We ran DFT-PBEsol on Ni on Ta's site at the ⟨100⟩ edge dislocation in Ta [Im-3m] (Burgers vector ⟨100⟩, line along ⟨011⟩, glide plane (011), one defect per 9.3 Å of line) and found that its distance from Ni to its nearest atom (at the core) is 2.51 Å, its Löwdin charge of Ni (at the core) is 0.51 e, its distance of its best site from the core's centre is 1.4 Å and its excess Voronoi volume of its best site in the clean core is -9.6 %.
We ran optB88-vdW//rev-vdW-DF2 on the reaction Ti(N(CH3)2)2Cl2* + SiH3* → Ti(N(CH3)2)2Cl* + SiH3Cl* on Si/Ti-terminated C54-TiSi2(131) (axes a < b < c) (remark: the same calculation in rev-vdW-DF2 missed its lab check) and found that its activation barrier from the separately adsorbed reactants is 1.17 eV.
When the Li_Ga–F_i complex in wurtzite GaN (net spin moment: 0 μB for charge -1, 1 μB for charge -2) is calculated with DFT-r2SCAN (remark: a lower electronic state was found; from an extrapolated curve; such values missed their lab check), the relaxation energy (charge -2, from the geometry of charge -1) is 3.40 eV.
When the gas-phase reaction TaH2F3 + H2 → TaH3F2 + HF is calculated with transition-state theory with Eckart tunneling on CCSD(T)//ωB97X-D3(BJ) (remark: the same calculation in ωB97M-V missed its lab check on rates; its basis overbinds saddles with such heavy atoms, so the barrier is probably too low), the log10 of the rate constant in cm³ molecule⁻¹ s⁻¹ (100 °C, high-pressure limit) is -31.6, the log10 of the rate constant in cm³ molecule⁻¹ s⁻¹ (200 °C, high-pressure limit) is -27.5, the log10 of the rate constant in cm³ molecule⁻¹ s⁻¹ (300 °C, high-pressure limit) is -24.8 and the log10 of the rate constant in cm³ molecule⁻¹ s⁻¹ (400 °C, high-pressure limit) is -22.8.
When Al on Hf's site next to W on Hf's site in monoclinic HfO2 [P21/c] (in its lowest form at each charge) is calculated with DD-r2SCAN (remark: not checked against measurements), the relaxation volume (charge 0) is -9.0 Å³.
When the Ge_Al–N_i complex in wurtzite AlN [No. 186] (charge -1, spin 1/2, about Cs symmetry, nucleus: N with 3 Al at 1.83 to 1.91 Å and 1 Ge at 2.03 Å, 2.03 Å from the atom with the most spin) is calculated with DFT-HSE06 (remark: this charge is never the stable one), the isotropic ¹⁴N hyperfine coupling a is 41.0 MHz, the axial ¹⁴N hyperfine coupling b (A∥ = a + 2b) is 7.22 MHz, the quadrupole coupling eQVzz/h of ¹⁴N is 1.63 MHz, the field-gradient asymmetry η is 0.65, the net spin on the atom (in its Voronoi cell) is 0.144 electrons and the net s spin on the atom (in its PAW sphere) is 0.015 electrons.
When CH3 on Mo(321) with 3.0 preadsorbed (CH3)3CN per nm² (in-plane cell area 1.67 nm²) is calculated with rev-vdW-DF2 (remark: the layer has a lower arrangement that the search missed; the search may have missed a lower arrangement of the layer), the shortest bond from adsorbate C to surface Mo is 2.26 Å and the longest C-H bond length within the adsorbate is 1.12 Å.
When the dissociation of adsorbed SiH2OCH3 to adsorbed CH3O and SiH2 on Si-terminated HfSi(210) (lattice constants b < c < a) is calculated with rev-vdW-DF2, the O-Si distance in the transition state (breaking bond) is 2.53 Å, the magnitude of the transition state's imaginary frequency (rigid slab) is 179 cm-1, the net Bader charge on the adsorbate in the transition state is -0.88 e and the zero-point correction to the forward barrier is -0.08 eV.
We ran HSE06 on r2SCAN geometries on an In atom (bonded to 6 O; 2.52 Å from the defect) at interstitial H (charge -1; as a hydroxyl; nearest metals Zn at 2.3 Å, Ga at 2.3 Å, In at 2.5 Å, Ga at 2.8 Å and Ga at 3.0 Å) in amorphous In-Ga-Zn-O (In:Ga:Zn = 1:4:1) (remark: such values missed their lab check, which had only other elements; a learned potential made the glass; metals trap two of the electrons, and in HSE06 such forms are almost never as stable as charge +1) and found that its quadrupole coupling C_Q of ¹¹⁵In is 200 MHz.
We ran CCSD(T)//ωB97X-D3(BJ) on the gas-phase dissociative ionization e⁻ + ZrCp(NMe2) → ZrCp⁺ + NMe2 + 2 e⁻ (remark: not checked against measurements) and found that its thermochemical threshold energy at 0 K is 9.44 eV.
When an isolated Nb adatom on Cu(111) is calculated with transition-state theory on RPBE with r2SCAN+rVV10's prefactor (remark: the same calculation in r2SCAN+rVV10 missed its lab check on barriers; only a scale, as the barrier is under 3 kT), the rate per path of hopping in the easiest direction (25 °C) is 8.3e+11 s⁻¹, the rate per path of hopping in the easiest direction (100 °C) is 9.2e+11 s⁻¹, the rate per path of hopping in the easiest direction (250 °C) is 1e+12 s⁻¹ and the rate per path of hopping in the easiest direction (400 °C) is 1.1e+12 s⁻¹.
We ran RPBE//r2SCAN+rVV10 on the reaction 1/2 Br2(g) → Br(surface) on initially bare Pd(111), after adsorbing 5.1 Br per nm² (0.79 nm² cell) (remark: r2SCAN+rVV10 missed its lab check; its electronic state is in doubt; r2SCAN+rVV10's magnetism here may be an artefact) and found that its mean reaction energy (from zero up to this coverage) is -1.21 eV and its mean reaction energy (from 3.8 per nm² up to this coverage) is -1.05 eV.
When the Mg_Si–P_Si complex in beta-Si3N4 (charge +1, spin 1, about C1 symmetry, nucleus: Si with 4 N at 1.72 to 1.74 Å, 1.74 Å from the atom with the most spin) is calculated with PBEsol on HSE06 geometries, the net spin on the atom (in its Voronoi cell) is 0.003 electrons.
When SiH2Cl2 adsorbed on the clean NiO(100) surface (coverage 0.73 × 10¹⁴ cm⁻², molecular state) is calculated with HSE06-D3//r2SCAN+rVV10 (remark: not checked against measurements; no Hubbard U), the adsorption energy (negative if bound) is -1.76 eV.
When the reaction Ga-O + H2O → Ga-OH + H-O of one molecule with one Ga-O bond in amorphous InGaZnO4 (at one 1.84 Å bond picked as typical, with the attacked Ga bonded to 4 O, and the leaving O to 2 Ga and 1 Zn at angles of 118° and 122° to the bond) is calculated with PBE0-D3(BJ) on r2SCAN+rVV10 geometries (remark: a learned potential made the glass; the attacked bond doesn't fully break), the calculated gap of the cell at Γ (at the transition state) is 3.19 eV and the calculated gap of the cell at Γ (in the product) is 3.16 eV.
We ran DFT-HSE06 on the Ni_i defect in MgZn3Se4 (magnesium zinc selenide) [No. 215] (ordered alloy, chemical potentials referenced to the elemental phases) (remark: a lower state may be missing; a hybrid suits this metal reservoir poorly; not checked against measurements) and found that its formation energy with Fermi level in mid gap is 0.87 eV, its most stable charge with Fermi level in mid gap is 1 e, its formation energy with Fermi level at valence band top (charge +2) is -0.74 eV, its formation energy with Fermi level at valence band top (charge +1) is -0.45 eV and its formation energy with Fermi level at valence band top (charge 0) is 1.68 eV.
When polar orthorhombic (Pca21) HfO2 with Ba on 3.12% of the cation sites and W on 3.12% of the cation sites (stress-free, one quasi-random Hf30BaWO64 cell, single domain, axis 1 the long one and 3 along the polarization as counted from fluorite) is calculated with DFT (LDA) (remark: not checked against measurements), the piezoelectric constant e33 is -1.69 C/m², the piezoelectric constant e31 is -1.77 C/m², the piezoelectric constant e32 is -1.39 C/m², the piezoelectric constant e15 is -0.18 C/m² and the piezoelectric constant e24 is 0.77 C/m².
When H migration by the interstitial mechanism in TiTaN2 [I41/amd] (no tunneling, in the fastest direction, within the (001) plane) is calculated with r2SCAN+rVV10 + harmonic transition-state theory on rescaled r2SCAN geometries and vibrations (remark: not checked against measurements; the real crystal is probably full of vacancies, unlike this ideal one; most of the impurity would be trapped at vacancies, so a measured diffusivity would be lower), the log10 of the diffusivity in m²/s (100 °C) is -16.4, the log10 of the diffusivity in m²/s (400 °C) is -12.1, the log10 of the diffusivity in m²/s (800 °C) is -10.0, the activation energy of diffusion (Arrhenius slope at 400 °C) is 0.73 eV and the log10 of the diffusion prefactor D0 in m²/s (400 °C) is -6.6.
When an O atom (bonded to 3 Ga; 2.33 Å from the defect) at an O vacancy (charge +2; the missing O was bonded to 3 Ga; nearest metals Ga at 1.9 Å, Ga at 2.4 Å, Ga at 2.7 Å, Ga at 3.0 Å and Ga at 3.2 Å) in Ga2O3 in the amorphous state is calculated with DFT-r2SCAN (remark: such values missed their lab check; a learned potential made the glass), the quadrupole coupling C_Q of ¹⁷O is 6.03 MHz and the field-gradient asymmetry η is 0.24.
When Al(CH3CH(CH2)CH3)I* ⟶ AlI* + CH3CH(CH2)CH3* over the Al termination of D023-type ZrAl3(110) is calculated with rev-vdW-DF2, the Al-C distance in the transition state (breaking bond) is 2.47 Å, the magnitude of the transition state's imaginary frequency (rigid slab) is 38 cm-1, the net Bader charge on the adsorbate in the transition state is -0.84 e and the zero-point correction to the forward barrier is -0.02 eV.
We ran DFT-r2SCAN on the F_O defect in a-In-Ga-Zn-O with a cation ratio of In:Ga:Zn = 1:3:2 (original local environment of the O site: 1 Ga at 1.79 Å, 2 Zn at 1.94 and 2.10 Å, 1 In at 2.41 Å) (remark: a learned potential made the glass; not checked against measurements; one site in one model) and found that its Fermi level, counted upwards from the conduction band minimum, at which the ion takes two electrons and parts into a neutral O vacancy and a distant ion (charge +1) is 0.21 eV.
When randomly placed Ni atoms on Al sites in Al [Fm-3m] (12.0 per 100 lattice sites, atoms at rest, averaged over directions) is calculated with LDA + Kubo-Greenwood on PBEsol geometries, the residual resistivity is 19.4 μΩ cm and the residual resistivity per defect concentration is 1.6 μΩ cm per % of sites.
We ran LAK on r2SCAN geometries on a Zn atom (bonded to 4 O; 3.95 Å from the defect) at interstitial H (charge -1; as H on metal; nearest metals Zn at 1.6 Å, In at 1.9 Å, Zn at 2.2 Å, Zn at 3.1 Å and In at 3.2 Å) in amorphous In-Zn oxide (In:Zn = 1:5) (remark: such values missed their lab check; a learned potential made the glass; usually not the lowest form at this charge; includes a lasting rearrangement of the glass; the sign means little, as η is near 1) and found that its quadrupole coupling C_Q of ⁶⁷Zn is 23.2 MHz.
We ran HSE06-D3(BJ)//r2SCAN+rVV10 on the reaction GeCl3* → GeCl2* + Cl* (decomposition of an adsorbed fragment; the group's Cl moves to a surface Ge atom that is two bonds from its site, and its Ge atom bonds to a surface Ge atom that is two bonds from its site) at the two atoms of one dimer (Ge-GeCl3 and Ge-Cl) on (001)-(2×1) surface of Ge, clean away from the reaction site (A = 2.56 nm² per surface cell) (remark: not checked against measurements) and found that its reaction energy (to the product, at the best site found) is -0.42 eV.
We ran DFT-r2SCAN on a freestanding 2.06 nm (0001) film of intermetallic Pd2Al3 [No. 164] (20 atomic layers, Al termination top and bottom, bulk-truncated d_12(Al–Pd) = 1.02 Å, 300 K, I ∥ [11-20], site-projected within atomic spheres) and found that its share of the ballistic conductance (layer 1 from the top, Al) is 1.8 %, its share of the ballistic conductance (layer 2 from the top, Pd) is 9.1 %, its share of the ballistic conductance (layer 3 from the top, Al) is 1.9 %, its share of the ballistic conductance (layer 4 from the top, Pd) is 9.5 %, its share of the ballistic conductance (layer 5 from the top, Al) is 1.7 % and its share of the ballistic conductance (layer 6 from the top, Al) is 1.9 %.
When a Ga atom (bonded to 4 O at 1.82 to 1.87 Å) in amorphous In-Ga-Zn-O (In:Ga:Zn = 1:1:2) (defect-free, melt-quenched sample 8) is calculated with r2SCAN with semicore states (remark: such values missed their lab check; a learned potential made the glass), the quadrupole coupling C_Q of ⁷¹Ga is -14.9 MHz.
We ran DFT-r2SCAN on the (111) surface of PbS [Fm-3m] (17.3 Å slab, relaxed in the 1×1 cell, cut between atomic planes 1.73 Å apart, with Pb outermost on one side and S on the other) (remark: may depend on the slab's thickness) and found that its work function (on the side cut with Pb outermost) is 2.97 eV and its work function (on the side cut with S outermost) is 6.47 eV.
We ran r2SCAN+rVV10//rev-vdW-DF2 on the surface reaction CH3OH* → CH3O* + H* over Rh(111) at a Me-amd coverage of 2.5 per nm² (1.57 nm² cell, Me-amd: N,N'-dimethylacetamidinate) (remark: the same calculation in rev-vdW-DF2 missed its lab check on clean surfaces' barriers; the slab's lower magnetic state isn't used; it binds differently on the clean surface; the clean surface's cell may differ in width) and found that its energy of the transition state less that on the clean surface, both relative to the gas is -0.16 eV.
When water attack on cluster-modeled SiGe (SiF3-Ge(GeH3)3) with Si-Ge bond rupture in aqueous solution (extra explicit H2O: 3, medium: pure water, mechanism: associative) is calculated with ωB97M-V/SMD//B3LYP-D4 (remark: this method missed its lab check; ωB97M-V's barriers for Ge and SiGe are far above those from measured etch rates), the gas-phase electronic part of the Gibbs energy barrier at 25 °C is 83.6 kJ/mol, the continuum solvation part of the Gibbs energy barrier at 25 °C is -59.5 kJ/mol, the zero-point part of the Gibbs energy barrier at 25 °C is 3.2 kJ/mol, the thermal enthalpy part of the Gibbs energy barrier at 25 °C is -2.0 kJ/mol and the entropic (-TΔS) part of the Gibbs energy barrier at 25 °C is 49.9 kJ/mol.
When the C_O defect in HfZrO4 (hafnium zirconium oxide) [No. 7] (on the O site with 2 Hf + 2 Zr neighbours at a mean 2.19 Å, and after electron capture on the O site with 2 Hf + 2 Zr neighbours at a mean 2.19 Å, net spin 0 μB at charge +4 and 1 μB at charge +3, metastable at charge +3) is calculated with HISS (remark: it has rearranged away from the named sites; the carrier changes its orbital on the way; from an extrapolated curve; such barriers missed their lab check, and real ones can be far lower), the classical capture barrier from the configuration-coordinate curves (electron capture at charge +4) is 0.02 eV.
When the reaction Ga* + F* + Ga(NMe2)3(g) → Ga(NMe2)* + GaF(NMe2)2(g) at the added Ga atom (originally bonded to 6 F) on GaF3(01-12) with an extra GaF3 formula unit (surface area of 2.01 nm² per cell) is calculated with RPBE//r2SCAN+rVV10 (remark: not checked against measurements; a state may be metastable), the reaction energy of the ligand's uptake is -0.68 eV.
We ran r2SCAN+rVV10 on r2SCAN geometries on an interstitial In atom in densified a-SiO2 (mean over the most stable site of each cell) (remark: not checked against measurements; the glass is a bond-switching model) and found that its transition level above valence band (+3/+1) is 0.69 eV and its transition level above valence band (+1/0) is 5.09 eV.